Simulation summary

wurtzite Al0.75Sc0.25N with As on 4.17% of the anion sites, stress-free, one quasi-random Al36Sc12N46As2 cell / r2SCAN+rVV10 / cell volume per cation 23.15 Å^3 / axial ratio 1.549 / u_avg (wurtzite internal parameter) 0.3919